DFT results

Calculations on LaO2 (space group C2/m, No. 12) with r²SCAN yield a density ρ of 5.83 g/cm^3, an energy relative to competing phases of 90 meV/atom and an E_coh per atom of 6.25 eV atom⁻¹. With r²SCAN, we obtain for VAsO5 (space group C2) a density ρ of 2.54 g/cm^3 and an E_coh per atom of 4.65 eV atom⁻¹. Calculations on Ti2NbCr3Ge3 (space group Amm2) with r²SCAN yield a density ρ of 6.82 g/cm^3, an energy relative to competing phases of 12 meV/atom, an E_coh per atom of 4.61 eV atom⁻¹ and a Fermi-level density of states of 0.33 per eV per atom. With r²SCAN, we obtain for InGe3N3 (space group P2_1/c, No. 14) a density ρ of 5.53 g/cm^3, an energy relative to competing phases of 89 meV/atom, an E_coh per atom of 4.09 eV atom⁻¹ and a Fermi-level density of states of 0.06 per eV per atom. With r2SCAN+U, we obtain for Cs2NiFeO4 (space group P-1) a density ρ of 5.08 g/cm^3 and an energy relative to competing phases of 38 meV/atom. Calculations on double perovskite La2MnTiO6 with r2SCAN+U yield a density ρ of 6.19 g/cm^3 and an energy relative to competing phases of -24 meV/atom. With r²SCAN, we obtain for LaNiMn2N3 (space group I4/mmm, No. 139) a density ρ of 6.73 g/cm^3, an energy relative to competing phases of 93 meV/atom, an E_coh per atom of 4.93 eV atom⁻¹ and a Fermi-level density of states of 0.12 per eV per atom. Calculations on K2TlBi2F10 (space group Pmmm, No. 47) with r²SCAN yield a density ρ of 6.02 g/cm^3, an energy relative to competing phases of 35 meV/atom and an E_coh per atom of 3.75 eV atom⁻¹. Calculations on PdIn2Se4 (space group I4/m) with r2SCAN+rVV10 yield a density ρ of 5.94 g/cm^3, an energy relative to competing phases of 13 meV/atom and an E_coh per atom of 3.51 eV atom⁻¹. Calculations on ZnZrTe3 (space group P6_3/mmc, No. 194) with r2SCAN+rVV10 yield a density ρ of 5.49 g/cm^3, an energy relative to competing phases of 168 meV/atom and an E_coh per atom of 3.71 eV atom⁻¹. Calculations on Zn2AsN3 (space group Cmc2_1, No. 36) with r²SCAN yield a density ρ of 5.97 g/cm^3, an energy relative to competing phases of 3 meV/atom and an E_coh per atom of 3.46 eV atom⁻¹. With r²SCAN, we obtain for TmCrGe (space group P-6, No. 174) a density ρ of 8.34 g/cm^3, an energy relative to competing phases of -8 meV/atom and a Fermi-level density of states of 0.12 per eV per atom. Calculations on Ca2TaVO6 (space group P2_1/c, No. 14) with r²SCAN yield a density ρ of 5.83 g/cm^3, an energy relative to competing phases of -29 meV/atom and an E_coh per atom of 6.59 eV atom⁻¹. Calculations on BaLaNbO5 (space group P1, No. 1) with r²SCAN yield a density ρ of 6.10 g/cm^3, an energy relative to competing phases of 67 meV/atom and an E_coh per atom of 6.63 eV atom⁻¹. Calculations on Lu3O4 (space group P-1, No. 2) with r²SCAN yield a density ρ of 9.39 g/cm^3, an energy relative to competing phases of 56 meV/atom and an E_coh per atom of 7.10 eV atom⁻¹. Calculations on NaFeSe2 (space group P1, No. 1) with r2SCAN+rVV10 yield a density ρ of 4.10 g/cm^3, an energy relative to competing phases of 54 meV/atom and an E_coh per atom of 3.58 eV atom⁻¹. Calculations on Mn3CoP3 (space group P2_1/m, No. 11) with r2SCAN+rVV10 yield a density ρ of 5.87 g/cm^3, an energy relative to competing phases of 39 meV/atom, an E_coh per atom of 4.30 eV atom⁻¹ and a Fermi-level density of states of 0.43 per eV per atom. With r2SCAN+rVV10, we obtain for GaHfSbO6 (space group P312, No. 149) a density ρ of 7.72 g/cm^3, an energy relative to competing phases of 35 meV/atom and an E_coh per atom of 5.79 eV atom⁻¹. With r²SCAN, we obtain for Ta7Si (space group C2/m, No. 12) a density ρ of 15.34 g/cm^3, an energy relative to competing phases of 53 meV/atom, an E_coh per atom of 7.74 eV atom⁻¹ and a Fermi-level density of states of 0.79 per eV per atom. Calculations on LaBiPdS5 (space group P2_1, No. 4) with r2SCAN+rVV10 yield a density ρ of 5.88 g/cm^3, an energy relative to competing phases of 88 meV/atom and an E_coh per atom of 4.32 eV atom⁻¹. With r2SCAN+U, we obtain for Na2Cu3O4 (space group C2/m, No. 12) a density ρ of 5.07 g/cm^3 and an energy relative to competing phases of 19 meV/atom. Calculations on La4Tc3O10(OH)4 (space group C2, No. 5) with r2SCAN+rVV10 yield a density ρ of 6.00 g/cm^3, an energy relative to competing phases of 74 meV/atom and an E_coh per atom of 5.83 eV atom⁻¹. With r2SCAN+rVV10, we obtain for MnZrSe3 (space group P2_1/m, No. 11) a density ρ of 5.48 g/cm^3, an energy relative to competing phases of 2 meV/atom and an E_coh per atom of 4.82 eV atom⁻¹. With r²SCAN, we obtain for Zn2O (space group I-4m2, No. 119) a density ρ of 5.34 g/cm^3, an E_coh per atom of 2.74 eV atom⁻¹ and a Fermi-level density of states of 0.059 per eV per atom.